DFT results

Formula, Space group, System, Method, Electron affinity [eV], measured
monoclinic silica (SiO₂), C2/m, "(001) surface plane, terminated by a half layer of O over 2 Si, from the bulk band edges", HSE, 3.26, SiO2 (phase not stated): electron affinity = 0.9 eV
olivine-type Mg₂GeS₄, -, "(121) surface plane, terminated by S over 2 S, from the bulk band edges", HSE, 3.82, -
trigonal CaZn₂Sb₂, P3̄m1, "(101̄1) surface plane, terminated by Zn over Sb, from the bulk band edges", r²SCAN+rVV10, 3.69, -
orthorhombic Sr₅Zr₃F₂₂, P2₁2₁2, "(011) surface plane, terminated by 2 F over F and F, from the bulk band edges", HSE, 2.14, -
Fe2P2O7, P-1, "(001) surface, ending in 2 O over Fe, from the bulk band edges", HSE, 1.96, -
orthorhombic Ba₂TiS₄, Pnma, "(001) surface plane, terminated by Ba over 2 S, from the bulk band edges", r²SCAN+rVV10, 2.45, -
orthorhombic strontium thioaluminate (SrAl₂S₄), Cccm, "(023) surface plane, terminated by AlS over S, from the bulk band edges", HSE, 1.95, -
monoclinic nickel tungstate (NiWO₄), P2/c, "(010) surface plane, terminated by 2 O over Ni, from the bulk band edges", r²SCAN+U, 3.80, -
cubic La₃Au₃Sb₄, I4̄3d, "(100) surface plane, terminated by a half layer of La₂Au₂ over 2 Sb, from the bulk band edges", HSE, 3.43, -
Hf3Ni4Sb4, I-42m, "(100) surface, ending in 2 Ni over Hf3Sb4, from the bulk band edges", r²SCAN, 3.57, -
tetragonal La₂Zn₂SbAsO₂, P4mm, "(102) surface plane, terminated by Zn over O and As, from the bulk band edges", HSE, 3.15, -
monoclinic CsGaTe₂, C2/c, "(110) surface plane, terminated by 2 Te over Ga, from the bulk band edges", r²SCAN+rVV10, 2.86, -